Computed values

Q: What does PBE0-D3(BJ)//ωB97X-D3(BJ) give for the gas-phase dissociative electron attachment e⁻ + SbMe2(tBu) → SbMe(tBu)⁻ + CH3 (remark: not checked against measurements)?
A: The thermodynamic threshold energy at 0 K is 1.53 eV.